Simulation summary

crystal	space group	theory	remark	enthalpy of formation [eV/atom]
B4UW	Cmmm	HSE06 hybrid DFT	doubtful: it includes the strain energy of another functional's geometry	-0.63
AlAs4In5P2	P3m1	MACE-MPA-0 (machine-learned potential)	-	-0.27